First-principles data

Compound, Space group, System, Theory, Mean distance to the closest neighbouring atom [Å], Slab thickness between the outermost nuclei [Å], Smallest interatomic separation [Å]
Cr4Al, I4/m, "(110) surface plane, d_slab = 18.1 Å", PBEsol, 2.380, 17.06, 2.116
Hf5Rh4Zn, P4/mmm, "(101) surface plane, d_slab = 12.9 Å", r2SCAN, 2.728, 11.78, 2.606
Mg4Ag3Sn, R-3m, "(11-20) surface plane, d_slab = 9.5 Å", r2SCAN, 2.852, 7.574, 2.809
LaIrSbO, P4/nmm, "(100) surface, 8.4 Å film", r2SCAN, 2.434, 7.171, 2.291